Simulation summary

formula & symmetry & functional & largest paramagnetic-state d-shell local moment at long times [μ_B] & instantaneous d-shell moment (maximum over sites) [μ_B] \\
\hline
Sr2ScRuO6 & C2/m & PBEsol+DMFT & 2.332 & 2.649 \\